Computed values

Q: What does PET-MAD-S 1.6 (machine-learned potential) give for CsKPb2Br6 (Amm2) (remark: doubtful: the cell and its end members may not have kept one structure)?
A: The mixing energy relative to CsPbBr3 and KPbBr3 in the Amm2 structure is 4.048 meV atom⁻¹.